DFT results

compound	system	method	remark	result
V_O defect in the interface region of a-ZrO2 on a-Al2O3	interface 1, depth 4.1 Å into a-Al2O3, first shell of 3 Al, Fermi energy at the a-ZrO2 VBM, molecular O2 as reference	r2SCAN	one site in one model; includes a wider rearrangement of the stack; not converged with the cell's size; not checked against measurements	formation energy, charge state +1 3.36 eV; formation energy, charge state 0 6.98 eV
CH adsorbed on Al/Ni-terminated NiAl(110) precovered with 5.3 Al(CH3) per nm²	0.94 nm² cell	r2SCAN+rVV10//rev-vdW-DF2	the same calculation in rev-vdW-DF2 missed its lab check on clean surfaces	energy of formation from CH4(g) and H2(g) 1.57 eV; coverage-induced change in adsorption energy from the clean surface (positive if weaker) 0.09 eV
Sn_Zn defect near the interface between amorphous Al2O3 and the amorphous InGaZn4O7 beneath it	2.7 Å into the amorphous InGaZn4O7 from interface 2, at a site bonded to 4 O, Fermi level at the VBM of amorphous InGaZn4O7, against grey Sn and hcp Zn	r2SCAN	one site in one model; not checked against measurements	formation energy, charge state +2 -1.61 eV; formation energy, charge state +1 0.51 eV
atomic H adsorbate on Si-terminated NiSi2(111) with a preadsorbed Si density of 13.0 per nm²	lateral cell area: 1.15 nm²	rev-vdW-DF2	this method missed its lab check on clean surfaces	formation energy w.r.t. H2 gas -0.31 eV; coverage-induced change in adsorption energy from the clean surface (positive if weaker) -0.03 eV
a Ga vacancy near the interface of pseudomorphic Al0.5Ga0.5N on GaN(0001)	1.0 Å into the GaN from interface 1, the Ga face, (0001), of GaN against Al0.5Ga0.5N, at a site bonded to 4 N, Fermi level at the VBM of GaN, against α-Ga	r2SCAN	one site in one model; the defect moves or rebonds away from this site; not checked against measurements	formation energy, charge state +2 7.56 eV
RhOCp adsorbed on Rh(100)	-	r2SCAN+rVV10//rev-vdW-DF2	the same calculation in rev-vdW-DF2 missed its lab check; a bond is so stretched that an adsorbate may be little more than its pieces	reaction energy to form it from solid rhodium and gaseous CH4, H2O and H2 5.02 eV
interstitial H near the interfaces of ZrO2 on an interfacial SiO2 layer on Si(001)	1.4 Å into the amorphous ZrO2 from interface 3, the second interface of SiO2 with ZrO2, bonded to 1 O at charge +1, bonded to 2 Zr at charge -1, Fermi level at the VBM of Si, against H2 molecules	r2SCAN	one site in one model; not converged with the cell's size; not checked against measurements	formation energy, charge state -1 0.44 eV
substitutional fluorine impurity (F_O) in amorphous In-Ga-Zn-O of composition In:Ga:Zn = 1:4:1	averaged over sites, EF = CBM, ½F2 and ½O2 references	HISS	a learned potential made the glass; not checked against measurements	formation energy of the defect in the +1 charge state -0.06 eV